DFT results

Formula, Symmetry, Method, Result
Cs2LiNiF6, C2/m, r²SCAN+U shifted to the HSE06 gap, b-axis refractive index at 589 nm 1.55; RI at 589 nm (vibration direction 41° from a) 1.56; refractive index at 589 nm at 42° to the c axis 1.60
monoclinic KCN7 (potassium 5-azidotetrazolate), #14, r²SCAN shifted to the HSE06 gap, refractive index at 589 nm at 40° to the c axis 1.42; b-axis refractive index at 589 nm 1.72; RI at 589 nm (vibration direction 34° from a) 2.07
tetragonal Bi2TmO4I, #123, r²SCAN shifted to the HSE06 gap, ordinary refractive index at 589 nm 2.58; refractive index along the c axis at 589 nm 2.49
monoclinic Cd2MgBr6, #12, r²SCAN+rVV10 shifted to the HSE06 gap, RI at 589 nm (vibration direction 38° from a) 1.96; b-axis refractive index at 589 nm 2.00; refractive index at 589 nm at 50° to the c axis 2.00